DFT results

tetragonal Mo3B2(110)/tetragonal Ni3P(101) interface, coincidence cell 3 by r²SCAN+rVV10 -> work of separation 4.84 J/m², shortest distance across 1.99 Å, contact potential -0.156 eV